Simulation summary

With r²SCAN, we obtain for Mg$_{3}$MoO$_{6}$ (R3, No. 146) a density of 4.20 g/cm³, an energy above competing phases of 44 meV/atom and a cohesive energy of 5.42 eV/atom.

With r2SCAN+rVV10, we obtain for LiTlAgInSe$_{4}$ (I$\bar{4}$, No. 82) a bulk modulus of 41 GPa.